Calculated properties

Q: What does r2SCAN+rVV10 give for C12H10CoN6O6 (space group P2_1/c, No. 14)?
A: The other spins edge below the valence band top is 0.40 eV and the other spins edge above the conduction band bottom is 0.40 eV.